With PET-OMat-S (machine-learned potential), we obtain for the orthorhombic iron ditelluride(0 1 0) surface (d_slab = 9.1 Å) a surface energy of 0.67 J/m2. Calculations on the Hf2NbN3(10-10) surface in P-3m1 (d_slab = 11.0 Å) with PET-OMat-S (machine-learned potential) yield a surface energy of 2.13 J/m2. Calculations on the (100) surface of TaNbN in P4/nmm (6.2 Å film) with GGA-PBEsol yield a surface energy of 2.69 J/m2. With GGA-PBEsol, we obtain for the zinc-blende gallium nitride(1 1 0) surface in F-43m (d_slab = 4.8 Å) a surface energy of 2.01 J/m2.